DFT results

HSE06+D3 run on ilmenite-type SnTiO3 [R-3, No. 148] finished: magnetic moment per atom = 0.00 Bohr magnetons per atom
r2SCAN run on Ta6W3Re [P21/m] finished: magnetic moment per atom = 0.00 Bohr magnetons per atom
vdW-DF-cx run on Fe5B2 [C2/c, No. 15] finished: magnetic moment per atom = 1.35 Bohr magnetons per atom
r2SCAN run on PtTi3C [Cmcm, No. 63] finished: magnetic moment per atom = 0.00 Bohr magnetons per atom
r²SCAN+rVV10 run on ScTe [Fm-3m] finished: magnetic moment per atom = 0.00 Bohr magnetons per atom
r2SCAN run on Ba3SiO5 [I4/mcm] finished: magnetic moment per atom = 0.00 Bohr magnetons per atom
r²SCANh run on βII-lithium iron silicate finished: magnetic moment per atom = 0.00 Bohr magnetons per atom
r2SCAN run on Nb4KO4F2 [P4/mmm, No. 123] finished: magnetic moment per atom = 0.00 Bohr magnetons per atom
r²SCAN+rVV10 run on HgNdCsTe3 [Cmcm, No. 63] (remark: 4f moments left out) finished: magnetic moment per atom = 0.00 Bohr magnetons per atom
r2SCAN run on barium calcium carbonate (BaCa(CO3)2) [P2_1/m, No. 11] finished: magnetic moment per atom = 0.00 Bohr magnetons per atom
r²SCAN+D4 run on Tm4S3 [R-3m, No. 166] (remark: 4f moments left out) finished: magnetic moment per atom = 0.00 Bohr magnetons per atom
r2SCAN run on Ni2ScGe [P6_3/mmc, No. 194] finished: magnetic moment per atom = 0.00 Bohr magnetons per atom
r2SCAN run on InYN2 [Pna2_1, No. 33] finished: magnetic moment per atom = 0.00 Bohr magnetons per atom
r²SCAN+rVV10 run on AlGa2Sb3 [I-4m2, No. 119] finished: magnetic moment per atom = 0.00 Bohr magnetons per atom
r2SCAN run on Pd4Hf3 [R-3, No. 148] finished: magnetic moment per atom = 0.00 Bohr magnetons per atom
r2SCAN run on SnIn2ZnN4 [I-42m, No. 121] finished: magnetic moment per atom = 0.00 Bohr magnetons per atom
r2SCAN run on MgPd2In3 [Cmcm] finished: magnetic moment per atom = 0.00 Bohr magnetons per atom
r²SCAN+rVV10 run on Sc2GeTe4 [R-3m, No. 166] finished: magnetic moment per atom = 0.00 Bohr magnetons per atom
r²SCAN+rVV10 run on chalcopyrite TlCuS2 [I-42d] finished: magnetic moment per atom = 0.00 Bohr magnetons per atom
r2SCAN run on Mo5W2 [R-3m, No. 166] finished: magnetic moment per atom = 0.00 Bohr magnetons per atom
r²SCAN+rVV10 run on InAuTe2 [I-42m, No. 121] finished: magnetic moment per atom = 0.00 Bohr magnetons per atom
r²SCANh run on α-strontium metatantalate finished: magnetic moment per atom = 0.00 Bohr magnetons per atom
r²SCAN+U run on V2WO6 [P42/mnm] finished: magnetic moment per atom = 0.00 Bohr magnetons per atom
HSE06 run on Ga4ZnAs4S [R3m, No. 160] finished: magnetic moment per atom = 0.00 Bohr magnetons per atom
r2SCAN run on IrCa2O4 [P-62m, No. 189] (remark: the magnetic order is undecided) finished: magnetic moment per atom = 0.05 Bohr magnetons per atom
r2SCAN run on AgRh2Ba6 [P-31m, No. 162] (remark: the magnetic order is undecided) finished: magnetic moment per atom = 0.04 Bohr magnetons per atom
r2SCAN run on Cd4OF6 [P4_2/nmc, No. 137] finished: magnetic moment per atom = 0.00 Bohr magnetons per atom
r2SCAN run on AcAgOS [P4/nmm] finished: magnetic moment per atom = 0.00 Bohr magnetons per atom
r2SCAN run on CuV [P4/nmm, No. 129] finished: magnetic moment per atom = 0.00 Bohr magnetons per atom
r2SCAN run on Ga2Mg3Y [Immm, No. 71] finished: magnetic moment per atom = 0.00 Bohr magnetons per atom
r2SCAN run on In8AuCa2 [P4/mmm, No. 123] finished: magnetic moment per atom = 0.00 Bohr magnetons per atom
r²SCAN+U run on beta-zinc molybdate finished: magnetic moment per atom = 0.00 Bohr magnetons per atom